First-principles data

hydrogen-covered silicon (001)-2×1 surface with its in-plane lattice parameter changed by +1.5%, reaction H* + H* → H2(g) (recombinative desorption) at the two atoms of one dimer (Si-H and Si-H), in-plane supercell area 2.44 nm² by transition-state theory on HSE06-D3(BJ)//r²SCAN+rVV10 (remark: r2SCAN+rVV10 missed its lab check on barriers) → log10 of the rate constant of crossing the barrier in s⁻¹ (400 °C) -5.9, log10 of the rate constant of crossing the barrier in s⁻¹ (600 °C) -1.4, log10 of the rate constant of crossing the barrier in s⁻¹ (800 °C) 1.3, log10 of the rate constant of crossing the barrier in s⁻¹ (1000 °C) 3.3
SiO$_{2}$(101) surface (α-cristobalite) bearing 4.9 OH/nm² as single silanols, reaction O-H* + SiMe3Cl → O-SiMe2Cl* + CH4 (first ligand exchange), in-plane supercell area 1.63 nm² by transition-state theory on r²SCAN+rVV10 (remark: this method missed its lab check on barriers; a lower path may exist; other bonds change too) → log10 of the rate constant of crossing the barrier in s⁻¹ (from the adsorbed state, 300 °C) -3.9, log10 of the rate constant of crossing the barrier in s⁻¹ (from the adsorbed state, 400 °C) -1.6
Si0.5Ge0.5(100)-(2×1), with one H on each dimer atom, reaction Si-H* + Hf(NMe2)4 → Si-Hf(NMe2)3* + HNMe2 (ligand exchange on a hydrogen-ended surface), 1.22 nm² cell by transition-state theory on r²SCAN+rVV10 (remark: not checked against measurements; a lower path may exist; one random arrangement of the alloy) → log10 of the rate constant of crossing the barrier in s⁻¹ (from the adsorbed state, 100 °C) 5.9, log10 of the rate constant of crossing the barrier in s⁻¹ (from the adsorbed state, 200 °C) 7.4, log10 of the rate constant of crossing the barrier in s⁻¹ (from the adsorbed state, 300 °C) 8.4, log10 of the rate constant of crossing the barrier in s⁻¹ (from the adsorbed state, 400 °C) 9.1